Simulation summary

When HNMe2 adsorbed on fluorinated anatase TiO2(001), with 4.7 terminal F per nm² (coverage 0.78 per nm², intact) is calculated with ωB97M-V//r2SCAN+rVV10 (remark: not checked against measurements; the real surface's reconstruction is left out), the adsorption energy (negative if bound) is -1.61 eV.
When RuH2(PF3)4 adsorbed on Ru(0001) precovered with 5.7 NH per nm² (1.59 nm² cell) is calculated with optB88-vdW//rev-vdW-DF2 (remark: the same calculation in rev-vdW-DF2 missed its lab check on clean surfaces; an adsorbed state may be short-lived; only a state on top of the layer, and a chemisorbed one may have been missed; it may split as it lands), the adsorption energy E_ads (negative = bound) is -0.90 eV.
We ran RPBE//rev-vdW-DF2 on MoF6 on the (321) surface of molybdenum precovered with 5.4 aluminum atoms per nm² (1.11 nm² cell) (remark: the same calculation in rev-vdW-DF2 missed its lab check on clean surfaces) and found that its adsorption energy E_ads (negative = bound) is -1.68 eV.
When AlCpCl2 adsorbed on Al/Cu-terminated θ-CuAl2(101) is calculated with rev-vdW-DF2 (remark: this method missed its lab check), the adsorption energy E_ads (negative = bound) is -1.67 eV and the formation energy ΔEf with respect to solid aluminum and gaseous CH4, HCl and H2 is 1.99 eV.
We ran rev-vdW-DF2 on a CpZr(NMe2)3 adsorbate on the otherwise clean Ti(0001) surface (coverage 0.84 per nm², intact) (remark: the same calculation in r2SCAN+rVV10 missed its lab check; the program warned about an electronic state; partly dissociated, with a bond stretched by over 18%; at best metastable, as a reacted form is lower in r2SCAN+rVV10) and found that its adsorption energy (negative if bound) is -4.69 eV.
When Al(CH3CH(CH2)CH3)3 on the Al termination of Ni2Al3(10-11) is calculated with RPBE//rev-vdW-DF2 (remark: the same calculation in rev-vdW-DF2 missed its lab check; some starts fell apart, so it may be short-lived), the adsorption energy E_ads (negative = bound) is 0.30 eV and the formation energy relative to Al(s), CH4(g) and H2(g) is 9.95 eV.
We ran HSE06-D3//r2SCAN+rVV10 on MoF6 adsorbed on amorphous HfO2 with 6.7 F per nm² (coverage 0.84 per nm², intact) (remark: not checked against measurements; one small patch, and a learned potential made the glass; the surface is metastable, as it has a lower form; a bond of the surface opens) and found that its adsorption energy (negative if bound) is -1.49 eV.
We ran ωB97M-V//r2SCAN+rVV10 on SiH2(NHtBu)2 adsorbed on Si(111), with one Cl on each top Si atom (coverage 0.65 per nm², intact) (remark: not checked against measurements) and found that its adsorption energy (negative if bound) is -0.59 eV.
We ran rev-vdW-DF2 on H2O2* on CH2CHCH2-precovered Ir(111), 2.9 CH2CHCH2 nm⁻² (1.03 nm² cell) (remark: this method missed its lab check on clean surfaces) and found that its adsorption energy E_ads (negative = bound) is -0.58 eV.
When a SiH3Cl adsorbate on Si-terminated TaSi2(10-12) bearing 9.2 Cl atoms nm⁻² (1.53 nm² cell) is calculated with optB88-vdW//rev-vdW-DF2 (remark: the same calculation in rev-vdW-DF2 missed its lab check on clean surfaces; the surface itself rearranges; the layer rearranges into a lower form than its reference; may include a further rebuilding of the surface; the layer is metastable), the adsorption energy E_ads (negative = bound) is -0.36 eV.
We ran r2SCAN+rVV10//rev-vdW-DF2 on SiI3CH3 adsorbed on Si/Ti-terminated C54-TiSi2(131) (axes a < b < c) (remark: the same calculation in rev-vdW-DF2 missed its lab check; an adsorbate has partly split; some starts fell apart, so it may be short-lived) and found that its adsorption energy E_ads (negative = bound) is -2.62 eV and its E_form using CH4, SiH4, HI and H2 gases as references is -4.65 eV.
We ran rev-vdW-DF2 on a SiH3CH3 adsorbate on Si-terminated CoSi2(111) bearing 9.9 Cl atoms nm⁻² (1.12 nm² cell) (remark: this method missed its lab check on clean surfaces; the surface itself rearranges; the layer has a lower arrangement that the search missed; may include a further rebuilding of the surface) and found that its adsorption energy E_ads (negative = bound) is -0.23 eV and its shift in adsorption energy vs. the clean surface (positive if weaker) is 0.05 eV.
We ran r2SCAN+rVV10//rev-vdW-DF2 on AlH3(N(CH3)3) adsorbed on Al-terminated Al3Ti(110) precovered with 17.1 Al per nm² (1.4 nm² cell) (remark: the same calculation in rev-vdW-DF2 missed its lab check on clean surfaces) and found that its adsorption energy E_ads (negative = bound) is -1.15 eV and its shift in adsorption energy vs. the clean surface (positive if weaker) is 0.52 eV.
We ran vdW-DF2 on C2H4/TiN(111) (Ti-terminated, clean) (coverage 1.08 per nm², intact) (remark: the same calculation in r2SCAN+rVV10 missed its lab check; at best metastable, as a reacted form is lower in r2SCAN+rVV10) and found that its adsorption energy (negative if bound) is -1.80 eV.
When a SiH4 adsorbate on Si-terminated Mo3Si(110) bearing 7.4 Br atoms nm⁻² (1.35 nm² cell) is calculated with r2SCAN+rVV10//rev-vdW-DF2 (remark: the same calculation in rev-vdW-DF2 missed its lab check on clean surfaces), the adsorption energy E_ads (negative = bound) is -0.19 eV.
When MgCp2 adsorbed on GaN(0001), with OH on three in four of the top Ga atoms and H2O on the rest (coverage 0.95 per nm², intact) is calculated with HSE06-D3//r2SCAN+rVV10 (remark: not checked against measurements; partly dissociated, with a bond stretched by over 18%; the gap nearly closes, so it's sensitive to the cell and method; the slab has an unscreened polarization field; the surface is metastable, as it has a lower form; a bond of the surface opens), the adsorption energy (negative if bound) is -1.08 eV.
When H2 on the Si-terminated tetragonal WSi2(112) surface at an initial N coverage of 9.6 atoms/nm² (1.24 nm² cell) is calculated with r2SCAN+rVV10//rev-vdW-DF2 (remark: the same calculation in rev-vdW-DF2 missed its lab check on clean surfaces; the surface itself rearranges; the layer rearranges into a lower form than its reference; may include a further rebuilding of the surface), the adsorption energy E_ads (negative = bound) is -0.10 eV and the shift in adsorption energy vs. the clean surface (positive if weaker) is -0.04 eV.
We ran r2SCAN+rVV10//rev-vdW-DF2 on Al(CH3)2Cl adsorbed on the mixed aluminum/cobalt-terminated (110) face of CoAl already covered with 6.6 CH3 species per square nanometer (0.91 nm² cell) (remark: the same calculation in rev-vdW-DF2 missed its lab check on clean surfaces; the layer rearranges into a higher form than its reference, and a lower one may exist; an adsorbed state may be short-lived; the slab's lower magnetic state isn't used) and found that its adsorption energy E_ads (negative = bound) is -0.85 eV.
When Al(CH3CH(CH2)CH3)Cl2 adsorbed on Al/Ru-terminated RuAl(110) is calculated with rev-vdW-DF2 (remark: this method missed its lab check), the adsorption energy E_ads (negative = bound) is -2.57 eV and the formation energy ΔEf with respect to solid aluminum and gaseous CH4, HCl and H2 is -2.18 eV.
When acetic acid adsorbed on bare amorphous Al2O3 (coverage 0.90 per nm², intact) is calculated with HSE06-D3//r2SCAN+rVV10 (remark: not checked against measurements; one small patch, and a learned potential made the glass; at best metastable, as a reacted form is lower in r2SCAN+rVV10), the adsorption energy (negative if bound) is -1.87 eV.
When Zr(NEtMe)4 adsorbed on 4H-SiC(0001), with one H on each top Si atom (coverage 0.64 per nm², intact) is calculated with RPBE-D3//r2SCAN+rVV10 (remark: not checked against measurements), the adsorption energy (negative if bound) is -0.64 eV.
When SiH4 adsorbed on the mixed nickel/silicon-terminated (111) face of NiSi already covered with 1.7 CH2CHCH2 species per square nanometer (1.16 nm² cell) is calculated with optB88-vdW//rev-vdW-DF2 (remark: the same calculation in rev-vdW-DF2 missed its lab check on clean surfaces; it may split as it lands), the adsorption energy E_ads (negative = bound) is -0.21 eV.
When PH3/Mo5Si3(110) (Si-terminated) is calculated with RPBE//rev-vdW-DF2 (remark: the same calculation in rev-vdW-DF2 missed its lab check), the adsorption energy E_ads (negative = bound) is -0.79 eV.
When atomic F adsorbed on Ru/Si-terminated CsCl-type RuSi(110) precovered with 14.4 F per nm² (0.97 nm² cell) is calculated with RPBE//rev-vdW-DF2 (remark: the same calculation in rev-vdW-DF2 missed its lab check on clean surfaces; the surface itself rearranges; the layer rearranges into a lower form than its reference; an adsorbed state may be short-lived; the layer has a lower arrangement that the search missed; the search may have missed a lower arrangement of the layer; may include a further rebuilding of the surface; the layer is metastable), the adsorption energy E_ads (negative = bound) is -3.67 eV.